Simulation summary

* tetragonal silicon(IV) sulfide: PBEsol+D3 (remark: doubtful: it relaxed to a cell whose proportions differ from the given one's by over 8%) C44 46.63 GPa, Poisson's ratio (Hill) 0.216, polycrystalline longitudinal sound velocity 5.203 km s⁻¹, transverse elastic wave velocity in the polycrystal 3.130 km s⁻¹, Debye temperature (elastic) 376.0 K